Calculated properties

Within MACE-MPA-0 (machine-learned potential), the thorium rhodium arsenide ThRhAs (space group F-43m, No. 216) is found to have a frequency of the lowest Γ-point optical mode (negative values denote imaginary frequencies) of 139.9 cm-1.
B5N4Sb (space group Imm2, No. 44) was studied in PET-MAD-S 1.6 (machine-learned potential), where its frequency of the lowest Γ-point optical mode (negative values denote imaginary frequencies) equals -487.2 cm-1.
Cu3BrI2 (space group Imm2, No. 44) was studied in PET-OMat-S (machine-learned potential), where its frequency of the lowest Γ-point optical mode (negative values denote imaginary frequencies) equals 37.22 cm-1.
Within BEEF-vdW, InGa3AsBi3 (space group Amm2, No. 38) is found to have a frequency of the lowest Γ-point optical mode (negative values denote imaginary frequencies) of 15.57 cm-1.
Within DFT (PBEsol), Y2TaN3O (space group Immm) is found to have a frequency of the lowest Γ-point optical mode (negative values denote imaginary frequencies) of -333.9 cm-1.
C7H8O2Te (space group P-1, No. 2) (at a pressure of 4 GPa) was studied in MACE-MPA-0+D3(BJ) (machine-learned potential), where its frequency of the lowest Γ-point optical mode (negative values denote imaginary frequencies) equals 40.21 cm-1.
Within SevenNet-0+D3(BJ) (machine-learned potential), Ga4BAs2Sb3 (space group Imm2) is found to have a frequency of the lowest Γ-point optical mode (negative values denote imaginary frequencies) of 40.79 cm-1.
Within PET-OMat-S (machine-learned potential), Y4Ga3Sn intermetallic (space group Pmm2, No. 25) is found to have a frequency of the lowest Γ-point optical mode (negative values denote imaginary frequencies) of 47.49 cm-1.
Within PET-OMat-S (machine-learned potential), the yttrium scandium indium nitride YSc2InN4 (space group Cm, No. 8) is found to have a frequency of the lowest Γ-point optical mode (negative values denote imaginary frequencies) of 118.2 cm-1.
Within DFT (PBEsol), the zirconium tantalum vanadium germanide Zr2TaVGe2 (space group Immm, No. 71) is found to have a frequency of the lowest Γ-point optical mode (negative values denote imaginary frequencies) of 119.9 cm-1.
Within PET-OMat-S (machine-learned potential), Hf3FeNi2 intermetallic (space group P4/mmm, No. 123) is found to have a frequency of the lowest Γ-point optical mode (negative values denote imaginary frequencies) of 55.83 cm-1.
Ta3Nb7 (space group C2/m) was studied in PET-MAD-S 1.6 (machine-learned potential), where its frequency of the lowest Γ-point optical mode (negative values denote imaginary frequencies) equals 75.12 cm-1.